First-principles data

compound, symmetry, functional, compression modulus [GPa]
TiRu2Ge, Fm-3m, r2SCAN, 250